Computed values

Compound & Symmetry & Case & Functional & Remark & Result \\
\hline
orthorhombic SrO$_2$ & Cmcm & (100) face, 5.2 Å thick & HSE12 & - & calculated min. direct gap 4.353 eV \\
monoclinic RbO$_3$ & P2$_1$/c & (010) face, 11.3 Å thick & PBEsol & - & VBM depth below vacuum 4.04 eV \\
PtPd5As & P4/mmm & - & r2SCAN & - & lattice constant a 3.950 angstrom; c 7.017 angstrom \\
monoclinic Ga$_2$Ge$_2$O$_7$ & C2/m & $\mathrm{In_{Ge}}$ center, 1-in-6 replacement & r2SCAN+D3(BJ) & - & total magnetic moment per cell 1 μB; largest local magnetic moment (spin contribution) 0.189 μB \\
monoclinic WSnS$_2$Te$_2$ & Cm & - & rVV10 & - & E$_f$ -0.15 eV atom⁻¹ \\
trigonal SrRuAlO$_6$ & P312 & (11$\bar{2}$0) face, 10.0 Å thick & HSEsol & - & largest local magnetic moment (spin contribution) 1.052 μB \\
tetragonal Mg$_4$AlSn & P4/mmm & (101) face, 15.4 Å thick & HSE06 & doubtful & near-Fermi-level density of states (DOS, window half-width ≈ 0.2 eV) 0.258 states/eV per atom \\
Sr2Pd6Ge3 & P31m & Zr substituting for Sr, 1 in 6 & HSE06 & doubtful: it includes the strain energy of another functional's geometry & substitution energy E$_{sub}$ 0.40 eV \\
RbNa2AcI6 & R3 & Ti substituting for Ac, 1 in 4 & HSE06 & - & calculated energy separation between the highest filled and lowest empty states 2.592 eV; total magnetic moment per cell 1 μB; largest local magnetic moment (spin contribution) 0.930 μB \\
orthorhombic In$_3$AsS$_2$ & Immm & (001) face, 11.9 Å thick & HSE06 & doubtful & work function φ 4.52 eV \\
orthorhombic YNiGe$_3$ & Cmmm & (100) face, 6.1 Å thick & r2SCAN & - & E$_{surf}$ 1.25 J/m² \\
monoclinic PdAu$_2$Sn$_2$ & C2/c & $\mathrm{Va_{Au}}^{0}$ center, 30-atom supercell, elemental reference states & r2SCAN & - & energy of formation 0.25 eV \\
hexagonal Sr$_2$NiCuSb$_2$ & P$\bar{6}$m2 & $\mathrm{Va_{Ni}}^{0}$ center, 24-atom supercell, elemental reference states & PBEsol & - & energy of formation 0.09 eV \\
monoclinic AcLaS$_4$ & Cm & - & HSE06 & - & shortest nearest-neighbor distance 2.110 angstrom \\
tetragonal Mg$_3$Pd$_{12}$Ga & P4/mmm & - & HSE06 & - & near-Fermi-level density of states (DOS, window half-width ≈ 0.4 eV) 0.634 states/eV per atom \\
tetragonal Sr$_4$Rh$_2$Au$_2$CN & I4/mmm & - & PET-OMat-S (machine-learned potential) & - & average volume per atom 22.9 Å³/atom \\
orthorhombic In$_2$AlAs$_3$ & C222$_1$ & - & HISS & - & calculated band gap 1.55 eV \\
tetragonal Cd$_2$SeS & P$\bar{4}$m2 & - & HSE06@PBE & - & calculated band gap 1.65 eV \\
tetragonal LaRh$_2$SbAs & P4/nmm & (100) face, 8.8 Å thick & r2SCAN & - & calculated band gap 0.00 eV \\
In$_4$Se$_3$S & - & $\mathrm{Ga_{In}}$ center (site 1 of 4) in a sheet, 25% Ga doping & HSE06 & - & E$_{vac}$ − E$_{CBM}$ 4.13 eV \\
MgCu$_2$Se$_2$ & - & (11-20) film, slab thickness of about 8 Å, indexed in the ordered cell, Se atoms nearest the surface replaced with S & LDA & - & calculated band gap 0.73 eV \\
monoclinic InAlTe$_3$ & Cc & (010) face, 12.9 Å thick & r2SCAN & - & calculated band gap 1.04 eV \\
tetragonal Ba$_2$F$_2$BrI & P4mm & $\mathrm{S_{Br}}$ center, 1-in-4 replacement & r2SCAN & - & total magnetic moment per cell 1 μB \\
LiNbO3-type ZnSnO$_3$ & - & - & r2SCAN & - & m$_h$* (harmonic average over directions) 2.287 m₀ \\